With PBEsol, we obtain for monoclinic HgZn2CdSSe3 (Cm) ((001) biaxial strain, ε_∥ = +1.5%, ε_⊥ = 0) a lowest optical phonon at the zone centre (negative if imaginary) of 29.11 cm⁻¹.